cubic CdTe [Fm-3m, #225], same cell size and shape as SnTe
functional: DFT-PBEsol
B_0: 26 GPa
experiment: CdTe (6-coordinate, Fm-3m): bulk modulus 68.7 GPa (high-pressure phase)